Calculated properties

Compound; Symmetry; System; Functional; Result
ZrAgGe; I4/mmm; -0.5% uniaxial strain along [110]; PBE; DOS near E_F (about ±0.2 eV) 0.284 states/eV per atom
Al2AsBi; P3m1, #156; -; PBEsol+D3; average volume per atom 27.1 Å³/atom
Ge2Si; Imm2, #44; -; PBEsol; lowest ω_opt(Γ) (< 0 if imaginary) 83.27 1/cm
ZrNbN2; I41/amd, #141; +3% biaxial strain parallel to (001); PET-OMAD-S (machine-learned potential); average volume per atom 11.7 Å³/atom